Computed values

delafossite CuScO2 (R-3m), temperature: 300, grain: 20, mass of: Sc, mass: 27.0
functional: Boltzmann equation in r2SCAN+U, with Sc's mass set to 27
share of the lattice thermal conductivity that is tunnelling between modes at 300 K by the Boltzmann equation in r2SCAN+U, with one element's mass changed: 0.74 %
share of the heat-carrying phonons' scattering that is by four-phonon collisions at 300 K by the Boltzmann equation in r2SCAN+U, with one element's mass changed: 14.4 %
free path beyond which half of the heat is carried at 300 K by the Boltzmann equation in r2SCAN+U, with one element's mass changed: 41.7 nm
lattice thermal conductivity along a at 300 K by the Boltzmann equation in r2SCAN+U, with one element's mass changed: 26.31 W/(m K)
lattice thermal conductivity along b at 300 K by the Boltzmann equation in r2SCAN+U, with one element's mass changed: 26.31 W/(m K)
lattice thermal conductivity along c at 300 K by the Boltzmann equation in r2SCAN+U, with one element's mass changed: 36.53 W/(m K)

ZrW$_{3}$O$_{8}$ (P3m1, no. 156), temperature: 300, mass of: Zr, mass: 183.8
functional: Boltzmann equation in r2SCAN+U, with Zr's mass set to 183.8
share of the lattice thermal conductivity that is tunnelling between modes at 300 K by the Boltzmann equation in r2SCAN+U, with one element's mass changed: 1.75 %
share of the heat-carrying phonons' scattering that is by four-phonon collisions at 300 K by the Boltzmann equation in r2SCAN+U, with one element's mass changed: 3.4 %
free path beyond which half of the heat is carried at 300 K by the Boltzmann equation in r2SCAN+U, with one element's mass changed: 73.7 nm
lattice thermal conductivity along a at 300 K by the Boltzmann equation in r2SCAN+U, with one element's mass changed: 13.27 W/(m K)
lattice thermal conductivity along b at 300 K by the Boltzmann equation in r2SCAN+U, with one element's mass changed: 13.27 W/(m K)
lattice thermal conductivity along c at 300 K by the Boltzmann equation in r2SCAN+U, with one element's mass changed: 8.53 W/(m K)

delafossite CuAlO2 (R-3m), temperature: 300, grain: 20, mass of: Al, mass: 45.0
functional: Boltzmann equation in r2SCAN+U, with Al's mass set to 45
share of the lattice thermal conductivity that is tunnelling between modes at 300 K by the Boltzmann equation in r2SCAN+U, with one element's mass changed: 0.33 %
share of the heat-carrying phonons' scattering that is by four-phonon collisions at 300 K by the Boltzmann equation in r2SCAN+U, with one element's mass changed: 10.3 %
free path beyond which half of the heat is carried at 300 K by the Boltzmann equation in r2SCAN+U, with one element's mass changed: 109.0 nm
lattice thermal conductivity along a at 300 K by the Boltzmann equation in r2SCAN+U, with one element's mass changed: 46.22 W/(m K)
lattice thermal conductivity along b at 300 K by the Boltzmann equation in r2SCAN+U, with one element's mass changed: 46.22 W/(m K)
lattice thermal conductivity along c at 300 K by the Boltzmann equation in r2SCAN+U, with one element's mass changed: 72.88 W/(m K)

BeCo$_{2}$O$_{4}$ (Fd$\bar{3}$m, no. 227), temperature: 300, mass of: Be, mass: 1.0
functional: Boltzmann equation in r2SCAN+U, with Be's mass set to 1
share of the lattice thermal conductivity that is tunnelling between modes at 300 K by the Boltzmann equation in r2SCAN+U, with one element's mass changed: 0.20 %
share of the heat-carrying phonons' scattering that is by four-phonon collisions at 300 K by the Boltzmann equation in r2SCAN+U, with one element's mass changed: 1.2 %
free path beyond which half of the heat is carried at 300 K by the Boltzmann equation in r2SCAN+U, with one element's mass changed: 395.3 nm
lattice thermal conductivity along a at 300 K by the Boltzmann equation in r2SCAN+U, with one element's mass changed: 170.12 W/(m K)
lattice thermal conductivity along b at 300 K by the Boltzmann equation in r2SCAN+U, with one element's mass changed: 170.12 W/(m K)
lattice thermal conductivity along c at 300 K by the Boltzmann equation in r2SCAN+U, with one element's mass changed: 170.12 W/(m K)

Pt2TiO6 (P42/mnm), temperature: 300, mass of: Pt, mass: 47.9
functional: Boltzmann equation in r2SCAN+U, with Pt's mass set to 47.9
share of the lattice thermal conductivity that is tunnelling between modes at 300 K by the Boltzmann equation in r2SCAN+U, with one element's mass changed: 1.62 %
share of the heat-carrying phonons' scattering that is by four-phonon collisions at 300 K by the Boltzmann equation in r2SCAN+U, with one element's mass changed: 6.2 %
free path beyond which half of the heat is carried at 300 K by the Boltzmann equation in r2SCAN+U, with one element's mass changed: 69.0 nm
lattice thermal conductivity along a at 300 K by the Boltzmann equation in r2SCAN+U, with one element's mass changed: 28.92 W/(m K)
lattice thermal conductivity along b at 300 K by the Boltzmann equation in r2SCAN+U, with one element's mass changed: 28.92 W/(m K)
lattice thermal conductivity along c at 300 K by the Boltzmann equation in r2SCAN+U, with one element's mass changed: 37.56 W/(m K)

PbCu2O2 (C2/c), temperature: 300, mass of: Pb, mass: 85.5
functional: Boltzmann equation in r2SCAN+U, with Pb's mass set to 85.5
share of the lattice thermal conductivity that is tunnelling between modes at 300 K by the Boltzmann equation in r2SCAN+U, with one element's mass changed: 6.47 %
share of the heat-carrying phonons' scattering that is by four-phonon collisions at 300 K by the Boltzmann equation in r2SCAN+U, with one element's mass changed: 23.3 %
free path beyond which half of the heat is carried at 300 K by the Boltzmann equation in r2SCAN+U, with one element's mass changed: 13.7 nm
lattice thermal conductivity along a at 300 K by the Boltzmann equation in r2SCAN+U, with one element's mass changed: 3.02 W/(m K)
lattice thermal conductivity along b at 300 K by the Boltzmann equation in r2SCAN+U, with one element's mass changed: 2.85 W/(m K)
lattice thermal conductivity along c at 300 K by the Boltzmann equation in r2SCAN+U, with one element's mass changed: 3.56 W/(m K)

CoAuO$_{2}$ (R$\bar{3}$m, no. 166), temperature: 300, mass of: Au, mass: 107.9
functional: Boltzmann equation in r2SCAN+U, with Au's mass set to 107.9
share of the lattice thermal conductivity that is tunnelling between modes at 300 K by the Boltzmann equation in r2SCAN+U, with one element's mass changed: 0.09 %
share of the heat-carrying phonons' scattering that is by four-phonon collisions at 300 K by the Boltzmann equation in r2SCAN+U, with one element's mass changed: 9.2 %
free path beyond which half of the heat is carried at 300 K by the Boltzmann equation in r2SCAN+U, with one element's mass changed: 93.6 nm
lattice thermal conductivity along a at 300 K by the Boltzmann equation in r2SCAN+U, with one element's mass changed: 88.75 W/(m K)
lattice thermal conductivity along b at 300 K by the Boltzmann equation in r2SCAN+U, with one element's mass changed: 88.75 W/(m K)
lattice thermal conductivity along c at 300 K by the Boltzmann equation in r2SCAN+U, with one element's mass changed: 59.17 W/(m K)

NiO2 (Fd-3m), temperature: 300, mass of: O, mass: 32.0
functional: Boltzmann equation in r2SCAN+U, with O's mass set to 32
share of the lattice thermal conductivity that is tunnelling between modes at 300 K by the Boltzmann equation in r2SCAN+U, with one element's mass changed: 1.00 %
share of the heat-carrying phonons' scattering that is by four-phonon collisions at 300 K by the Boltzmann equation in r2SCAN+U, with one element's mass changed: 2.0 %
free path beyond which half of the heat is carried at 300 K by the Boltzmann equation in r2SCAN+U, with one element's mass changed: 141.0 nm
lattice thermal conductivity along a at 300 K by the Boltzmann equation in r2SCAN+U, with one element's mass changed: 62.78 W/(m K)
lattice thermal conductivity along b at 300 K by the Boltzmann equation in r2SCAN+U, with one element's mass changed: 62.78 W/(m K)
lattice thermal conductivity along c at 300 K by the Boltzmann equation in r2SCAN+U, with one element's mass changed: 62.78 W/(m K)

KNi$_{2}$CoO$_{6}$ (Cmcm, no. 63), temperature: 300, mass of: Co, mass: 27.0
functional: Boltzmann equation in r2SCAN+U, with Co's mass set to 27
share of the lattice thermal conductivity that is tunnelling between modes at 300 K by the Boltzmann equation in r2SCAN+U, with one element's mass changed: 1.05 %
share of the heat-carrying phonons' scattering that is by four-phonon collisions at 300 K by the Boltzmann equation in r2SCAN+U, with one element's mass changed: 9.8 %
free path beyond which half of the heat is carried at 300 K by the Boltzmann equation in r2SCAN+U, with one element's mass changed: 38.7 nm
lattice thermal conductivity along a at 300 K by the Boltzmann equation in r2SCAN+U, with one element's mass changed: 37.22 W/(m K)
lattice thermal conductivity along b at 300 K by the Boltzmann equation in r2SCAN+U, with one element's mass changed: 42.53 W/(m K)
lattice thermal conductivity along c at 300 K by the Boltzmann equation in r2SCAN+U, with one element's mass changed: 2.04 W/(m K)

layered LCO (R$\bar{3}$m, no. 166), temperature: 300, mass of: Li, mass: 108.0
functional: Boltzmann equation in r2SCAN+U, with Li's mass set to 108
share of the lattice thermal conductivity that is tunnelling between modes at 300 K by the Boltzmann equation in r2SCAN+U, with one element's mass changed: 0.00 %
share of the heat-carrying phonons' scattering that is by four-phonon collisions at 300 K by the Boltzmann equation in r2SCAN+U, with one element's mass changed: 18.0 %
free path beyond which half of the heat is carried at 300 K by the Boltzmann equation in r2SCAN+U, with one element's mass changed: 21.2 nm
lattice thermal conductivity along a at 300 K by the Boltzmann equation in r2SCAN+U, with one element's mass changed: 34.09 W/(m K)
lattice thermal conductivity along b at 300 K by the Boltzmann equation in r2SCAN+U, with one element's mass changed: 34.09 W/(m K)
lattice thermal conductivity along c at 300 K by the Boltzmann equation in r2SCAN+U, with one element's mass changed: 4.65 W/(m K)

CoGa(BO$_{3}$)$_{2}$ (R$\bar{3}$, no. 148), temperature: 300, mass of: Ga, mass: 27.0
functional: Boltzmann equation in r2SCAN+U, with Ga's mass set to 27
share of the lattice thermal conductivity that is tunnelling between modes at 300 K by the Boltzmann equation in r2SCAN+U, with one element's mass changed: 0.98 %
share of the heat-carrying phonons' scattering that is by four-phonon collisions at 300 K by the Boltzmann equation in r2SCAN+U, with one element's mass changed: 2.4 %
free path beyond which half of the heat is carried at 300 K by the Boltzmann equation in r2SCAN+U, with one element's mass changed: 63.4 nm
lattice thermal conductivity along a at 300 K by the Boltzmann equation in r2SCAN+U, with one element's mass changed: 40.40 W/(m K)
lattice thermal conductivity along b at 300 K by the Boltzmann equation in r2SCAN+U, with one element's mass changed: 40.40 W/(m K)
lattice thermal conductivity along c at 300 K by the Boltzmann equation in r2SCAN+U, with one element's mass changed: 32.69 W/(m K)

KCuO2 (Cmcm), temperature: 300, mass of: K, mass: 23.0
functional: Boltzmann equation in r2SCAN+U, with K's mass set to 23
share of the lattice thermal conductivity that is tunnelling between modes at 300 K by the Boltzmann equation in r2SCAN+U, with one element's mass changed: 4.34 %
share of the heat-carrying phonons' scattering that is by four-phonon collisions at 300 K by the Boltzmann equation in r2SCAN+U, with one element's mass changed: 16.7 %
free path beyond which half of the heat is carried at 300 K by the Boltzmann equation in r2SCAN+U, with one element's mass changed: 10.7 nm
lattice thermal conductivity along a at 300 K by the Boltzmann equation in r2SCAN+U, with one element's mass changed: 2.26 W/(m K)
lattice thermal conductivity along b at 300 K by the Boltzmann equation in r2SCAN+U, with one element's mass changed: 3.55 W/(m K)
lattice thermal conductivity along c at 300 K by the Boltzmann equation in r2SCAN+U, with one element's mass changed: 15.14 W/(m K)